HfSeTe (P-3m1), sheet, 1 layer by vdW-DF2 (remark: doubtful) => valence band maximum below the vacuum level 5.0 eV
Al6PAs5 (P-4m2), neutral As vacancy (site 1 of 3), 48-atom cell by RS-DDH (remark: doubtful) => calculated largest spacing between adjacent energy levels near the Fermi level 0.897 eV, net spin magnetization integrated over the cell 1 μB